Simulation summary

Crystal	Space group	Functional	Result
tetragonal cesium manganese bromide Cs2MnBr5	#107	r2SCAN+U+rVV10	net magnetic moment μ 0.50 μB/atom
hexagonal Mg-Zr compound MgZr	#187	r2SCAN	V/N 22.3 Å3/atom
hexagonal manganese beryllium germanide MnBeGe	#194	r2SCAN+rVV10	ρ 5.96 g/cm3; energy relative to competing phases 162 meV/atom; cohesive energy (E_coh) 3.82 eV atom⁻¹; Fermi-level density of states 0.19 per eV per atom
triclinic Na2C3O7	#2	r2SCAN	net magnetic moment μ 0.00 μB/atom